First-principles data

silicon, nitrogen at an interstitial site, charge 0, spin 1/2, about Cs symmetry, nucleus: Si with 1 N at 1.77 Å and 3 Si at 2.33 to 2.46 Å, 3.01 Å from the atom with the most spin
functional: HSE06
remark: the isotropic part lacks core polarization
principal ²⁹Si hyperfine value (smallest in size): -52.8 MHz
principal ²⁹Si hyperfine value (middle in size): -53.7 MHz
principal ²⁹Si hyperfine value (largest in size): -57.7 MHz

alpha-quartz silicon dioxide, carbon at an interstitial site, charge -1, spin 1/2, about C1 symmetry, nucleus: Si with 3 O at 1.62 to 1.63 Å and 1 C at 1.81 Å, 1.81 Å from the atom with the most spin, mean of 2 alike
functional: HSE06
remark: the isotropic part lacks core polarization
principal ²⁹Si hyperfine value (smallest in size): 37.6 MHz
principal ²⁹Si hyperfine value (middle in size): 46.1 MHz
principal ²⁹Si hyperfine value (largest in size): 47.6 MHz

4H-silicon carbide, pair made of oxygen at an interstitial site and nitrogen at an interstitial site, 4H polytype, charge 0, spin 1/2, about Cs symmetry, nucleus: Si with 4 C at 1.84 to 1.89 Å, 2.67 Å from the atom with the most spin, mean of 2 alike
functional: HSE06
remark: this charge is never the stable one; the isotropic part lacks core polarization
principal ²⁹Si hyperfine value (smallest in size): -72.1 MHz
principal ²⁹Si hyperfine value (middle in size): -72.6 MHz
principal ²⁹Si hyperfine value (largest in size): -120 MHz

β-silicon nitride, pair made of a missing nitrogen atom and a substitutional carbon impurity at the silicon site, charge 0, spin 1/2, on the N site with 3 Si at a mean 1.73 Å, about Cs symmetry, nucleus: Si with 4 N at 1.72 to 1.78 Å, 2.83 Å from the atom with the most spin, mean of 2 alike
functional: HSE06
remark: the isotropic part lacks core polarization
principal ²⁹Si hyperfine value (smallest in size): -19.7 MHz
principal ²⁹Si hyperfine value (middle in size): -20.7 MHz
principal ²⁹Si hyperfine value (largest in size): -25.1 MHz